DFT results

Compound	Space group	Theory	Remark	Highest-frequency Γ mode without LO–TO splitting [cm^-1]
tetragonal Ag₅Zn₃	P4/mmm, No. 123	PET-MAD-S 1.6 (machine-learned potential)	without LO-TO splitting	170